We ran TASK on Al4BAs5 [R3m] and found that its mean electron effective mass is 0.13 m_e.
We ran GFN1-xTB (tight binding) on BAs [P63/mmc] (remark: doubtful: it relaxed to a cell whose proportions differ from the given one's by over 8%) and found that its density of states within about 0.2 eV of the Fermi level is 0.411 states/eV per atom, its mean Fermi velocity is 9.828 10⁵ m/s and its energy relative to the zinc blende structure is 993.4 meV/atom.
When Al3P2Sb [I-4m2] (+2% uniaxial deformation along [001]) is calculated with WC, the calculated smallest direct gap is 1.160 eV.
We ran LDA+U on NiC2N2SeS [Cm] and found that its volume is 16 Å³/atom.
When the calcium silver indium telluride Ca2AgInTe4 [I-42m] is calculated with r2SCAN+D4, the volume is 39 Å³/atom.
When the indium gallium aluminum antimonide InGaAl2Sb4 [Pmm2] is calculated with PET-MAD-S 1.6 (machine-learned potential), the shear modulus (Hill average) is 24.74 GPa, the Young's modulus (Hill average) is 63.29 GPa, the Poisson's ratio (Hill average) is 0.279, the Vickers hardness (empirical estimate) is 3.736 GPa, the longitudinal speed of sound in a polycrystal is 4.052 km/s and the transverse speed of sound in a polycrystal is 2.244 km/s.
When Sn4GeSe6 [C2/m] is calculated with GGA-PBEsol, the volume is 26 Å³/atom.
We ran r²SCAN on Cs2Bi2O5 [P1] (remark: doubtful: this method may have relaxed the cell to another structure than the given one) and found that its lowest optical phonon at the zone centre (negative if imaginary) is 47.81 cm⁻¹ and its mean electronic relative permittivity is 3.656.
We ran GGA-PBEsol on the Ba-Au-Ga compound BaAu2Ga2 [I4/mmm] (+1.5% uniaxial deformation along [001]) and found that its lowest optical phonon at the zone centre (negative if imaginary) is 58.61 cm⁻¹.
We ran r²SCAN on In2SnTe2S3 [P1] and found that its bulk modulus is 15 GPa.
We ran GGA-PBEsol on In2Al3As3Sb2 [Imm2] and found that its longitudinal speed of sound in a polycrystal is 4.506 km/s, its transverse speed of sound in a polycrystal is 2.466 km/s and its elastic Debye temperature is 271.8 K.
We ran r²SCAN on TiNbMo6 [Amm2] and found that its lattice constant a is 4.471 Å, its lattice constant b is 6.336 Å, its lattice constant c is 8.960 Å, its density is 9.376 g/cm³ and its mean distance to the nearest neighbour is 2.730 Å.
When the Ta-Ti-Ru compound TaTi2Ru3 [P4/mmm] is calculated with PBEsol+DMFT, the largest lasting moment of a d shell in the paramagnet is 0.075 μB, the largest instantaneous moment of a d shell is 1.562 μB and the mass enhancement of the quasiparticles is 1.135.
When the indium scandium aluminum nitride InScAl6N8 [P3m1] is calculated with r²SCAN (remark: without LO-TO splitting), the highest zone-center phonon frequency is 864 cm-1.
When the indium aluminum tungsten oxide InAlWO6 [P-31c] ((0001) biaxial strain, ε = +1%) is calculated with SCAN+rVV10, the volume is 11 Å³/atom.
When the gallium chromium nitride Ga2CrN3 [C2/m] is calculated with PBE0, the largest spin moment on one atom is 2.665 μB.
When the La-Cu-Pd-Au compound LaCuPdAu [Pmmm] is calculated with GGA-PBEsol, the formation energy is -0.3 eV/atom.
When the hafnium titanium molybdenum nitride HfTiMo2N4 [P2/m] is calculated with rMS-RPBEl, the density of states within about 0.2 eV of the Fermi level is 0.309 states/eV per atom.
We ran PET-OMat-S (machine-learned potential) on the yttrium scandium gallium nitride YSc3GaN5 [R3m] and found that its volume is 12 Å³/atom.
When MgCdSeS [P1] is calculated with rev-vdW-DF2, the mean electron effective mass is 0.16 m_e.
We ran GGA-PBEsol on HgPb3Se3Te [R3m] and found that its elastic constant C13 is 14.12 GPa, its elastic constant C33 is 16.70 GPa, its elastic constant C44 is 12.03 GPa, its Poisson's ratio (Hill average) is 0.318, its longitudinal speed of sound in a polycrystal is 2.192 km/s and its transverse speed of sound in a polycrystal is 1.134 km/s.
We ran r²SCAN on stannic selenide (SnSe2) [R3m] and found that its density of states within about 0.2 eV of the Fermi level is 0.249 states/eV per atom and its mean Fermi velocity is 4.346 10⁵ m/s.
We ran SevenNet-l3i5 (machine-learned potential) on Hf4N4SO [Cmmm] and found that its shear modulus (Hill average) is 31.04 GPa, its Young's modulus (Hill average) is 85.97 GPa, its highest zone-centre vibration of the computed cell is 733.5 cm⁻¹, its Poisson's ratio (Hill average) is 0.385, its longitudinal speed of sound in a polycrystal is 4.785 km/s and its transverse speed of sound in a polycrystal is 2.071 km/s.
When SrCaGe2TeS3 [Pm] is calculated with GGA-PBEsol, the bulk modulus is 36 GPa.